Q: What does PBE give for MgRh7H2 (Fm-3m, no. 225) (element: H)?
A: The energy above the convex hull with all hydrogen removed is -13 meV/atom.